* SiO2/Si(001) interface, Si atom (bonded to 4 O at 1.61 to 1.63 Å; 3.0 Å from the defect's centre; 5.3 Å into the amorphous SiO2 from the interface) at a Si dangling bond (backed by three O) (charge 0; spin moment 1 μB; 3.1 Å into the amorphous SiO2 from the interface) in a stack: r²SCAN ΔSCF on HSE06 geometries (remark: atoms' shifts narrowly missed their lab check; one small model of the interface; the mean of any spin-split line; the frozen core made Si's shifts 12% too large in test molecules; includes this model's interface dipole) Si 2p core-level shift relative to the mean binding energy inside defect-free Si 4.21 eV